{"compound": "Sc2InGaO6", "space_group": "#164", "system": "uniaxially strained by -2% along [0001]", "method": "HSE06", "calculated min. direct gap [eV]": 3.745, "ΔE vs. the undeformed cell [meV per atom]": 3.927, "uniaxial normal stress (compression negative) [GPa]": -4.958}
{"compound": "In2Ga5P7", "space_group": "#160", "method": "HSEsol", "calculated min. direct gap [eV]": 1.728, "hole effective mass (harmonic mean over directions) [m_0]": 0.317}
{"compound": "15R-ZnS", "space_group": "#160", "system": "[1-100] axis strained by -4.5%, remaining dimensions unchanged", "method": "optB86b-vdW+U", "calculated min. direct gap [eV]": 2.487, "experimental value": "unstrained ZnS (β, F-43m): band gap = 3.54 eV (300 K)"}
{"compound": "AlN", "system": "sheared by +2.25% between the [0001] and [1-100] axes", "method": "HSE06", "calculated min. direct gap [eV]": 5.620, "ΔE vs. the undeformed cell [meV per atom]": 2.015, "shear stress [GPa]": 2.769, "experimental value": "unstrained AlN (hexagonal, P63mc): band gap = 6.0 eV"}
{"compound": "B3PAsSb", "space_group": "#156", "system": "P = 4 GPa", "method": "sX-LDA", "calculated min. direct gap [eV]": 2.256}
{"compound": "Sn2GeSi5", "space_group": "#111", "method": "HSE06", "calculated min. direct gap [eV]": 0.907}
{"compound": "Tl2CdZnF6", "space_group": "#225", "method": "HSE06", "calculated min. direct gap [eV]": 5.235}
{"compound": "Mg2Hg5Te7", "space_group": "R3m", "method": "HSE06", "calculated min. direct gap [eV]": 0.357, "hole effective mass (harmonic mean over directions) [m_0]": 0.096}